| Compound | Case | Method | Remark | Result |
|---|---|---|---|---|
| polar orthorhombic (Pca21) Hf0.5Zr0.5O2 with Ti on 12.5% of the cation sites | (111) film at 0% biaxial strain, one quasi-random Hf14Zr14Ti4O64 cell, uniform polarization reversal through the tetragonal structure | LDA | not checked against measurements; the tetragonal structure is distorted | activation barrier for ferroelectric switching 57.4 meV per formula unit; total energy change on polarization reversal with the dopant configuration frozen 2.3 meV per formula unit; spontaneous polarization Ps (half the switched charge along c) 58.2 μC cm⁻² |
| the gas-phase dissociative ionization e⁻ + LaH(OEt)2 → LaH(OEt) + OEt⁺ (rearranged) + 2 e⁻ | - | CCSD(T)//ωB97X-D3(BJ) | not checked against measurements | thermochemical reaction threshold ΔE(0 K) 11.18 eV |
| V_O near the a-SiO2/β-Ga2O3(010) interface | 0.8 Å into the β-Ga2O3 from interface 1, at a site bonded to 2 Ga + 1 Si | HSE | one site in one model; shallow levels aren't counted; includes a wider rearrangement of the stack | favored defect charge state with the Fermi level at EV of β-Ga2O3 2 e; stable charge state at EF = CBM of β-Ga2O3 0.00 e |
| the reaction RhO(CH2CHCHCH2)* → Rh(CH2CHCHCH2)* + O* on Rh(100) | - | harmonic transition-state theory on RPBE//rev-vdW-DF2 | - | log10(k1/s⁻¹), forward step, T = 200 °C 12.2; log10(k1/s⁻¹), forward step, T = 300 °C 12.4; log10(k1/s⁻¹), forward step, T = 400 °C 12.5; log10 of the reverse rate coefficient in s⁻¹ per surface site at 300 °C, for unit coverages of the reacting species 10.2 |
| protonolysis reaction NbF3I2(g) + HI(g) → NbF2I3(g) + HF(g) | - | ωB97X-D3(BJ) | - | ΔS of reaction at 1 bar and 298 K -15.2 J/(mol K); zero-point energy difference (products minus reactants) 5.9 kJ/mol |
| a single Zn adatom at an A step (with a square microfacet) of Au(111) | - | transition-state theory on r2SCAN+rVV10 | this method missed its lab check on barriers | hop frequency per pathway along the bottom of the step at 25 °C 3800 s⁻¹; hop frequency per pathway along the bottom of the step at 100 °C 260000 s⁻¹; hop frequency per pathway along the bottom of the step at 250 °C 3.1e+07 s⁻¹; hop frequency per pathway along the bottom of the step at 400 °C 4.4e+08 s⁻¹ |
| amorphous In-Ga-Zn oxide (In:Ga:Zn = 1:1:2) | O atom (bonded to 3 Zn at 1.83 to 1.91 Å), defect-free, quenched sample 7 | r2SCAN with semicore states | such values missed their lab check; a learned potential made the glass | ¹⁷O quadrupolar coupling constant C_Q 4.05 MHz |
| pristine monoclinic ZrO2(-111) | Cl atom (bonded to Al, and to Zr of the surface) of intact adsorbed AlMe2Cl, areal coverage of 0.75 per square nanometer | r2SCAN+rVV10 | - | bonded Cl–Al distance 2.30 Å; length of the Cl-Zr bond to the substrate 2.72 Å; height above the topmost non-hydrogen atom of the adsorbate-free surface 1.4 Å |